Q: What does DFT (PBEsol) give for triclinic Co₈P₈Te₅Se₃ in P1, #1?
A: The average volume per atom is 15.6 Å³ per atom.

Task: estimate the DFT (PBEsol) result for a Mn substitutional on Si in Mn5Si3-type Y₅Si₃ (1 in 12).
Answer: electronic DOS in a window of about ±0.4 eV centered on the Fermi energy 0.781 states/eV per atom, DOS spin polarization near E_F -8.06 %, total spin moment per cell 1.169 μB and highest spin moment of any atom 2.769 μB

Q: What does SCAN+rVV10 give for a Pb substitutional on Sb in hexagonal titanium vanadium antimonide (Ti₆VSb₂) in P-62m, #189 (1 in 6)?
A: The electronic DOS in a window of about ±0.4 eV centered on the Fermi energy is 0.964 states/eV per atom.

Task: estimate the rSCAN result for a Ga substitutional on Al in hexagonal intermetallic LaIrAl in P-62m, #189 (16.7% Ga).
Answer: electronic DOS in a window of about ±0.4 eV centered on the Fermi energy 0.651 states/eV per atom

Task: estimate the PET-OMAD-S (machine-learned potential) result for a Sc substitutional on Ta in cubic intermetallic Ta₃Ni in Pm-3n, #223 (1 in 24).
Answer: substitution energy E_sub 0.21 eV

Task: estimate the PET-OMat-S (machine-learned potential) result for monoclinic MgHgZnCdS₄ in Cm, #8.
Answer: transverse acoustic velocity v_T in polycrystalline form 2.128 km/s and Θ_D (elastic) 246.7 K

Task: estimate the HSE06 hybrid DFT result for a neutral Co vacancy (site 1 of 2) in IrCo6Pt in P-6m2 (24-atom cell) (remark: doubtful: the cells may be in different spin or electronic states, so their differences needn't come from the stated change).
Answer: total spin moment per cell 38.7 μB

Q: What does rev-vdW-DF2 give for monoclinic NbSn₂PtTe₄Se₄ in P2/m, #10 (remark: doubtful: the cell and its end members may not have kept one structure)?
A: The NbSn₂PtTe₈–NbSn₂PtSe₈ mixing energy (P2/m endmembers as reference) is 2.462 meV per atom.

Q: What does r2SCAN meta-GGA give for an As substitutional on Bi in monoclinic intermetallic Au₃Sn₂Bi₂ in C2/m, #12 (12.5% As)?
A: The unit cell dimension a is 12.92 Å, the b lattice parameter is 4.324 Å, the c is 7.531 Å, the mean distance between the dopant and its 5 nearest neighbours is 2.808 Å and the volume change per atom is -2.358 %.

Q: What does EAM (force field) give for Fe8Pt4NiPd in Amm2 (remark: doubtful: it relaxed to a cell whose proportions differ from the given one's by over 8%)?
A: The Hill-averaged shear modulus G_H is 53.09 GPa, the VRH Young's modulus is 145.6 GPa, the highest zone-center phonon frequency of the computed cell is 323.4 cm⁻¹, the Fe₄Pt₂Ni–Fe₄Pt₂Pd mixing energy (I4mm endmembers as reference) is 12.02 meV per atom, the ν_H is 0.371 and the longitudinal acoustic velocity (polycrystalline average) is 4.405 km/s.

Task: estimate the r2SCAN meta-GGA result for the (0001) surface of Sc4Pd2Al in R-3m (7.3 Å film).
Answer: electronic DOS in a window of about ±0.2 eV centered on the Fermi energy 0.767 states/eV per atom

Task: estimate the r2SCAN meta-GGA result for a neutral interstitial C atom in monoclinic intermetallic Y₆Rh₅Ga in C2/m, #12 (24-atom cell).
Answer: electronic DOS in a window of about ±0.4 eV centered on the Fermi energy 0.487 states/eV per atom

Task: estimate the PET-MAD-S 1.6 (machine-learned potential) result for a neutral native Ga interstitial in tetragonal Ga₃Al₂N₂P₃ in I-4m2, #119 (50-atom cell, from the pure elements).
Answer: E_form 2.26 eV

Task: estimate the r²SCAN+D4 result for a neutral In-on-As antisite (site 7 of 7) in In2Al5As7 in Cm (42-atom cell).
Answer: total spin moment per cell 2 μB and highest spin moment of any atom 0.242 μB

Task: estimate the r²SCAN+rVV10 result for monoclinic cobalt palladium silicide (CoPd₃Si₄) in Pm, #6.
Answer: electronic DOS in a window of about ±0.4 eV centered on the Fermi energy 0.259 states/eV per atom

Q: What does PET-OMat-S (machine-learned potential) give for monoclinic Ga₆Al₂P₄SbAs₃ in Cm, #8?
A: The longitudinal acoustic velocity (polycrystalline average) is 5.279 km/s, the transverse acoustic velocity v_T in polycrystalline form is 3.087 km/s and the Θ_D (elastic) is 358.7 K.